Calculated properties

| formula | space group | system | functional | remark | result | lab value |
|---|---|---|---|---|---|---|
| Ti5O2 | C2/c | (0 0 1) slab, 13.4-Å-thick slab | r2SCAN | - | mean distance to the nearest neighbour 2.049 Å; distance between the film's outermost nuclei 12.03 Å; shortest distance between two atoms 1.964 Å | - |
| CdTe | P4_2/mnm | (0 0 1) slab, 11.5-Å-thick slab | PBEsol | - | electron affinity 3.9 eV | CdTe (F-43m): electron affinity = 4.28 eV (p-type) |
| W2As3 | C2/m | Co substituting for W (6-fold site), 1 in 12 | MACE-MPA-0 (machine-learned potential) | - | substitution energy 0.4 eV | - |
| BaPdIn | P2_13 | (0 0 1) slab, 10.7-Å-thick slab | r2SCAN+SOC | - | density of states within about 0.2 eV of the Fermi level 0.605 states/eV per atom | - |
| Rb2ThPbS4 | P2/m | Br at the S position (Br_S) (next to 1 Pb, 3 Rb and 2 Th), doped with 6.25% bromine | r2SCAN | doubtful: the moment doesn't fit the electron count, so bands are partly filled on this k-mesh | net spin moment of the cell 0.833 μB; largest spin moment on one atom 0.080 μB | - |
| MgCuAgTiS4 | I-4 | - | r2SCAN | - | elastic Debye temperature 265.2 K | - |
| ordered CsBr0.6I0.4 | C2/m | S at the I position (S_I), 1 out of 6 | MS-PBEl | - | net spin moment of the cell 0.999 μB; largest spin moment on one atom 0.513 μB | - |
| Ag12InSn3 | P4/mmm | neutral Ag vacancy (site 4 of 5), 32-atom cell | r2SCAN | - | mean outward shift of the defect site's first shell of neighbours -0.031 Å; largest shift of a host atom 0.092 Å | - |
| La3RhIn3Sn2 | P-62m | (10-10) slab, 6.6-Å-thick slab | HSE06 | - | work function 3.5 eV | - |
| Ca2Fe3RuSi2P2 | C2 | - | r2SCAN | - | density of states within about 0.4 eV of the Fermi level 0.636 states/eV per atom; energy of mixing from CaFe2SiP and CaRu2SiP in the I4mm structure 14.81 meV/atom | - |
| Ga4BAs5 | R3m | neutral As monovacancy (V_As) (site 3 of 5), 70-atom host supercell | HSE12s | doubtful: the k-mesh, or the interpolation on it, may be too coarse | calculated gap between filled and empty levels 0.053 eV | - |
| Ba2V5O9 | P4/mmm | S substituting for O (site 4 of 4), 1 in 18 | HSE06 | doubtful: this method may have relaxed the cell to another structure than the given one | substitution energy 4.5 eV | - |